Computed values

| Formula | Case | Functional | Remark | Result |
|---|---|---|---|---|
| amorphous Al₂O₃ film surface with an areal OH density of 7.2/nm² | reaction O-H* + MoOF4 → O-MoOF3* + HF at a full inhibitor layer of acetic acid (bound by AcOH + OH* → C2H3O2* + H2O; 5.4 per nm²), less one molecule per cell,, A = 1.11 nm² per cell | optB88-vdW//r²SCAN+rVV10 | not checked against measurements; one patch of a glass that a learned potential made; the reference layer relaxed to a lower form; the slab has a lower form | transition-state level, with the zero of energy at the separated reactants 0.55 eV; activation barrier relative to the adsorbed state 1.58 eV; increase in TS energy caused by the inhibitor, relative to the uninhibited surface, each at its best site 1.76 eV; E(adsorbed products) − E(separated reactants) 0.13 eV; reaction energy from the separated reactants to the separated products -0.19 eV |
| hydroxylated m-ZrO₂(1̄11) slab carrying 4.5 bridging OH per nm² | reaction Ru(tmm)(CO)3 → Ru(tmm)(CO)2* + CO (Ru(tmm)(CO)3 = tricarbonyl(trimethylenemethane)ruthenium) at a full inhibitor layer of butanethiol (bound by BuSH + OH* → C4H9S* + H2O; 3.0 per nm²), less one molecule per cell,, A = 1.33 nm² per cell | rev-vdW-DF2//r²SCAN+rVV10 | not checked against measurements; from a constrained structure, not a true saddle; the constraint may raise the top | transition-state level, with the zero of energy at the separated reactants 1.22 eV; activation barrier relative to the adsorbed state 2.04 eV; increase in TS energy caused by the inhibitor, relative to the uninhibited surface, each at its best site 0.30 eV |
| amorphous HfO₂ film surface with an areal OH density of 6.7/nm² | reaction HfCl4 → HfCl3* + Cl* at a full inhibitor layer of acetic acid (bound by AcOH + OH* → C2H3O2* + H2O; 6.7 per nm²), A = 1.19 nm² per cell | HSE06-D3(BJ)//r²SCAN+rVV10 | not checked against measurements; from a constrained structure, not a true saddle; one patch of a glass that a learned potential made; other bonds change too | transition-state level, with the zero of energy at the separated reactants 2.60 eV; activation barrier relative to the adsorbed state 4.27 eV; increase in TS energy caused by the inhibitor, relative to the uninhibited surface, each at its best site 4.97 eV |
| clean tungsten (110) surface | reaction [C5H4N]* + Mo(PhEt)2 → [C5H4N]Mo(PhEt)* + PhEt (Mo(PhEt)2 = bis(ethylbenzene)molybdenum) at a full inhibitor layer of pyridine (bound by pyridine → C5H4N* + ½ H2; 4.7 per nm²), less one molecule per cell,, A = 1.48 nm² per cell | rev-vdW-DF2//r²SCAN+rVV10 | not checked against measurements; a structure isn't fully relaxed; from a constrained structure, not a true saddle; the top may be a constrained point on the way into the layer | transition-state level, with the zero of energy at the separated reactants 1.83 eV |
| amorphous SiO2 with 4.1 OH per nm² | reaction WF6 → WF5* + F* at a full inhibitor layer of (dimethylamino)trimethylsilane (bound by SiMe3(NMe2) + H* → SiC3H9* + C2H7N; 2.8 per nm²), less one molecule per cell,, 1.45 nm² cell | rev-vdW-DF2//r²SCAN+rVV10 | not checked against measurements; an unconfirmed saddle; one patch of a glass that a learned potential made; the slab has a lower form | transition-state level, with the zero of energy at the separated reactants 0.49 eV; activation barrier relative to the adsorbed state 0.80 eV; increase in TS energy caused by the inhibitor, relative to the uninhibited surface, each at its best site -0.06 eV |
| amorphous phase of TiSi₂O₆ | reaction Ti-O + H2O → Ti-OH + H-O of one molecule with one Ti-O bond, one typical bond, r(Ti–O) = 1.8 Å, CN(attacked Ti) = 5 O, CN(leaving O) = 1 Si + 1 Ti, θ at O = 123° relative to the bond | PBE0-D3(BJ) on r²SCAN+rVV10 geometries | barely checked against measurements; a learned potential made the glass; probably about 0.2 eV too low, to judge by coupled cluster on molecules; the search is unsure in glasses with a metal; the attacked bond doesn't fully break; a higher saddle may lie on the way | E(TS) − E(free molecule) − E(empty glass) 0.59 eV |
| a-Si₃N₄ slab terminated by NH₂ (4.3 nm⁻²) and NH (4.3 nm⁻²) | reaction N-H* + MoCl5 → N-MoCl4* + HCl at a full inhibitor layer of 1,2,4-triazole (bound by triazole + NH2* → C2H2N3* + NH3; 3.4 per nm²), A = 1.16 nm² per cell | r²SCAN+rVV10 | not checked against measurements; its edge-sharing tetrahedra may be unusually reactive; one patch of a glass that a learned potential made; the slab has a lower form | transition-state level, with the zero of energy at the separated reactants 1.43 eV; activation barrier relative to the adsorbed state 2.95 eV; increase in TS energy caused by the inhibitor, relative to the uninhibited surface, each at its best site 2.42 eV; E(adsorbed products) − E(separated reactants) 0.37 eV; reaction energy from the separated reactants to the separated products 0.13 eV |
| clean ruthenium (0001) surface | reaction [C2H3O2]* + Ru(dmbd)(CO)3 → [C2H3O2]Ru(dmbd)(CO)2* + CO (Ru(dmbd)(CO)3 = tricarbonyl(2,3-dimethylbutadiene)ruthenium) at a full inhibitor layer of acetic acid (bound by AcOH → C2H3O2* + ½ H2; 7.6 per nm²), A = 1.57 nm² per cell | optB88-vdW//r²SCAN+rVV10 | not checked against measurements; an unconfirmed saddle | transition-state level, with the zero of energy at the separated reactants 1.73 eV; activation barrier relative to the adsorbed state 2.30 eV |
| Si(100) (2×1) reconstructed surface with every dimer atom capped by one H | reaction [C4H9O3P]H* + Ru(EtCp)2 → [C4H9O3P]Ru(EtCp)* + EtCpH (Ru(EtCp)2 = bis(ethylcyclopentadienyl)ruthenium) at a full inhibitor layer of butylphosphonic acid (bound by BuPO3H2 + H* → PC4H10O3* + H2; 5.1 per nm²), less one molecule per cell,, A = 1.18 nm² per cell | HSE06-D3(BJ)//r²SCAN+rVV10 | not checked against measurements; a higher saddle may lie on the way | transition-state level, with the zero of energy at the separated reactants 3.61 eV; activation barrier relative to the adsorbed state 4.36 eV |
| clean molybdenum (110) surface | reaction GaMe3 → GaMe2* + Me* (GaMe3 = trimethylgallium) at a full inhibitor layer of aniline (bound by aniline → C6H6N* + ½ H2; 2.6 per nm²), A = 1.54 nm² per cell | optB88-vdW//r²SCAN+rVV10 | not checked against measurements; an unconfirmed saddle; its electronic state is in doubt; the inhibitors move aside, over an unknown barrier | transition-state level, with the zero of energy at the separated reactants 1.26 eV; activation barrier relative to the adsorbed state 2.02 eV |
| P-doped silica glass (PSG, atomic P/Si = 1/8, Si₃₂P₄O₇₄ supercell) | reaction Si-O + H2O → Si-OH + H-O of one molecule with one Si-O bond, average of 3 typical bonds | PBE0-D3(BJ) on r²SCAN+rVV10 geometries | barely checked against measurements; the glass is a bond-switching model; probably about 0.2 eV too low, to judge by coupled cluster on molecules; at some sites it includes a lasting rearrangement of the glass | E(TS) − E(free molecule) − E(empty glass) 1.52 eV |
| bare TiN(100) | reaction Mo(cht)(CO)3 → Mo(cht)(CO)2* + CO* (Mo(cht)(CO)3 = tricarbonyl(cycloheptatriene)molybdenum) at a full inhibitor layer of butanethiol (bound by BuSH → C4H9S* + ½ H2; 5.6 per nm²), less one molecule per cell,, 1.78 nm² cell | rev-vdW-DF2//r²SCAN+rVV10 | not checked against measurements; from a constrained structure, not a true saddle; the reference layer relaxed to a lower form | transition-state level, with the zero of energy at the separated reactants 4.01 eV; activation barrier relative to the adsorbed state 4.51 eV; increase in TS energy caused by the inhibitor, relative to the uninhibited surface, each at its best site 4.60 eV |